Computed values

Compound; Symmetry; Case; Method; Result
trigonal TiSiC2; P3m1; -; MACE-MPA-0+D3(BJ) (machine-learned potential); "shear modulus (Hill average) 72.41 GPa; Young's modulus (Hill average) 193.1 GPa; elastic constant C11 329.7 GPa; elastic constant C12 147.9 GPa; elastic constant C13 108.1 GPa; elastic constant C33 351.2 GPa"
C15 V2Zr; Fd-3m; -; PBE; density of states within about 0.4 eV of the Fermi level 1.834 states/eV per atom
trigonal Al3PAs2 (11-20) surface; P3m1; slab thickness = 6.0 Å; PBE; "mean distance to the nearest neighbour 2.409 Å; distance between the film's outermost nuclei 4.524 Å; shortest distance between two atoms 2.336 Å"
hexagonal LiNa2SbO4; P-6m2; In_Li center, at a (0001) biaxial strain of -1% (ordered structure's axes), site fraction 1/4; PET-OMAD-S (machine-learned potential); substitution energy -0.84 eV